Crystal, System, Functional, Remark, Result
amorphous In-Zn oxide (In:Zn = 2:1), "O atom (bonded to 3 In and 1 Zn; 3.34 Å from the defect) at interstitial H (charge -1; as a hydroxyl; nearest metals Zn at 2.4 Å, In at 2.5 Å, Zn at 2.6 Å, In at 2.8 Å and In at 3.1 Å)", HSE06 on r2SCAN geometries, "such values missed their lab check; a learned potential made the glass; metals trap two of the electrons, and in HSE06 such forms are almost never as stable as charge +1; includes a lasting rearrangement of the glass", quadrupole coupling C_Q of ¹⁷O -2.15 MHz
"indium zinc oxide (amorphous, 1 In per 2 Zn)", "O atom (bonded to 1 In and 3 Zn; 3.02 Å from the defect) at an O vacancy holding two H (charge +2; as one H on metal and a hydroxyl; the missing O was bonded to 2 In and 2 Zn; nearest metals Zn at 1.9 Å, In at 2.4 Å, Zn at 2.7 Å, In at 2.7 Å and Zn at 3.1 Å)", LAK on r2SCAN geometries, such values missed their lab check; a learned potential made the glass, quadrupole coupling C_Q of ¹⁷O 2.17 MHz
a-In–Ga–Zn–O with cation ratio In:Ga:Zn = 3:2:1, "O atom (bonded to 2 In and 2 Zn; 3.96 Å from the defect) at interstitial H (charge -1; as a hydroxyl; nearest metals Ga at 2.4 Å, Ga at 2.5 Å, In at 2.6 Å, In at 2.9 Å and Ga at 3.3 Å)", DFT (r2SCAN), "such values missed their lab check; a learned potential made the glass; metals trap two of the electrons, and in HSE06 such forms are almost never as stable as charge +1; the sign means little, as η is near 1", quadrupole coupling C_Q of ¹⁷O 2.28 MHz; field-gradient asymmetry η 0.90
amorphous InGaZnO4 of low density (4.75 g/cm³), "O atom (bonded to 1 In and 3 Zn; 3.15 Å from the defect) at two interstitial H from a split H2 (charge 0; as one H on metal and a hydroxyl; the metals nearest to either H are Zn at 1.9 Å, In at 1.9 Å, Ga at 2.4 Å, In at 2.5 Å and Zn at 3.2 Å)", HSE06 on r2SCAN geometries, such values missed their lab check; a learned potential made the glass, quadrupole coupling C_Q of ¹⁷O 1.78 MHz
a-In–Ga–Zn–O with cation ratio In:Ga:Zn = 2:3:1, "O atom (bonded to 2 In and 2 Ga; 3.58 Å from the defect) at an O vacancy (charge +2; the missing O was bonded to 2 In and 2 Ga; nearest metals Ga at 2.1 Å, In at 2.3 Å, Ga at 2.4 Å, In at 2.7 Å and Ga at 3.3 Å)", DFT (r2SCAN), such values missed their lab check; a learned potential made the glass, quadrupole coupling C_Q of ¹⁷O 1.87 MHz; field-gradient asymmetry η 0.55
"gallium zinc oxide (amorphous, 5 Ga per 1 Zn)", "O atom (bonded to 4 Ga; to 3 Ga without the defect; 2.91 Å from the defect) at an O vacancy (charge 0; the missing O was bonded to 3 Ga; nearest metals Ga at 1.5 Å, Ga at 1.6 Å, Ga at 2.3 Å, Ga at 3.4 Å and Ga at 3.4 Å)", LAK on r2SCAN geometries, such values missed their lab check; a learned potential made the glass, quadrupole coupling C_Q of ¹⁷O 3.03 MHz
"indium gallium oxide (amorphous, 1 In per 5 Ga)", "O atom (bonded to 1 In and 2 Ga; 1.95 Å from the defect) at interstitial H (charge +1; as a hydroxyl; nearest metals Ga at 2.4 Å, Ga at 2.6 Å, Ga at 2.9 Å, Ga at 2.9 Å and In at 3.1 Å)", LAK on r2SCAN geometries, "such values missed their lab check; a learned potential made the glass; includes a lasting rearrangement of the glass; the sign means little, as η is near 1", quadrupole coupling C_Q of ¹⁷O -4.02 MHz
"indium zinc oxide (amorphous, 1 In per 1 Zn)", "O atom (bonded to 3 In and 1 Zn; 2.84 Å from the defect) at interstitial H (charge -1; as H on metal; nearest metals Zn at 1.6 Å, Zn at 1.6 Å, In at 2.9 Å, In at 2.9 Å and In at 3.2 Å)", DFT (r2SCAN), such values missed their lab check; a learned potential made the glass; usually not the lowest form at this charge; includes a lasting rearrangement of the glass, quadrupole coupling C_Q of ¹⁷O -3.36 MHz; field-gradient asymmetry η 0.88